Calculated properties

When a Co monomer on Ta(100) is calculated with transition-state theory on r²SCAN+rVV10 (remark: this method missed its lab check on barriers), the per-path rate constant for hopping in the lowest-barrier direction at 25 °C is 1.2e-08 s⁻¹, the per-path rate constant for hopping in the lowest-barrier direction at 100 °C is 0.00015 s⁻¹, the per-path rate constant for hopping in the lowest-barrier direction at 250 °C is 6.9 s⁻¹ and the per-path rate constant for hopping in the lowest-barrier direction at 400 °C is 2700 s⁻¹.

When a single Co adatom on Mo(110) with Bi in a quarter of its top layer is calculated with transition-state theory on RPBE with r²SCAN+rVV10's prefactor (remark: not checked against measurements; the adatom is metastable, as it's lower once it enters or rearranges the surface; functionals disagree on its spin; the added element's arrangement is assumed), the per-path rate constant for hopping in the lowest-barrier direction at 25 °C is 2.2e-06 s⁻¹, the per-path rate constant for hopping in the lowest-barrier direction at 100 °C is 0.011 s⁻¹, the per-path rate constant for hopping in the lowest-barrier direction at 250 °C is 170 s⁻¹ and the per-path rate constant for hopping in the lowest-barrier direction at 400 °C is 37000 s⁻¹.

When an adsorbed W monomer on Cu(111) stretched biaxially by 1.5% is calculated with transition-state theory on PBEsol with r²SCAN+rVV10's prefactor (remark: not checked against measurements; only a scale, as the barrier is under 3 kT), the per-path rate constant for hopping in the lowest-barrier direction at 25 °C is 9.4e+11 s⁻¹, the per-path rate constant for hopping in the lowest-barrier direction at 100 °C is 1e+12 s⁻¹, the per-path rate constant for hopping in the lowest-barrier direction at 250 °C is 1.1e+12 s⁻¹ and the per-path rate constant for hopping in the lowest-barrier direction at 400 °C is 1.2e+12 s⁻¹.

When a single Al atom adsorbed on Au(111) at a biaxial strain of −3% is calculated with transition-state theory on PBEsol with r²SCAN+rVV10's prefactor (remark: not checked against measurements; only a scale, as the barrier is under 3 kT), the per-path rate constant for hopping in the lowest-barrier direction at 250 °C is 3.2e+11 s⁻¹ and the per-path rate constant for hopping in the lowest-barrier direction at 400 °C is 5.5e+11 s⁻¹.

We ran transition-state theory on RPBE with r²SCAN+rVV10's prefactor on an Au monomer on Ag(110) (remark: the same calculation in r2SCAN+rVV10 missed its lab check on barriers) and found that its per-path rate constant for hopping in the lowest-barrier direction at 25 °C is 9.3e+06 s⁻¹, its per-path rate constant for hopping in the lowest-barrier direction at 100 °C is 1e+08 s⁻¹, its per-path rate constant for hopping in the lowest-barrier direction at 250 °C is 1.6e+09 s⁻¹ and its per-path rate constant for hopping in the lowest-barrier direction at 400 °C is 7.2e+09 s⁻¹.

When a single Cu adatom on Pt(111) with a quarter monolayer of O is calculated with transition-state theory on RPBE with r²SCAN+rVV10's prefactor (remark: not checked against measurements; the added element's arrangement is assumed), the per-path rate constant for hopping in the lowest-barrier direction at 25 °C is 1.1e+08 s⁻¹, the per-path rate constant for hopping in the lowest-barrier direction at 100 °C is 8.1e+08 s⁻¹, the per-path rate constant for hopping in the lowest-barrier direction at 250 °C is 8.2e+09 s⁻¹ and the per-path rate constant for hopping in the lowest-barrier direction at 400 °C is 3e+10 s⁻¹.

We ran transition-state theory on RPBE with r²SCAN+rVV10's prefactor on a single Ti adatom on W(110) under 1.5% of biaxial tension (remark: not checked against measurements) and found that its per-path rate constant for hopping in the lowest-barrier direction at 25 °C is 20000 s⁻¹, its per-path rate constant for hopping in the lowest-barrier direction at 100 °C is 870000 s⁻¹, its per-path rate constant for hopping in the lowest-barrier direction at 250 °C is 6.5e+07 s⁻¹ and its per-path rate constant for hopping in the lowest-barrier direction at 400 °C is 7.2e+08 s⁻¹.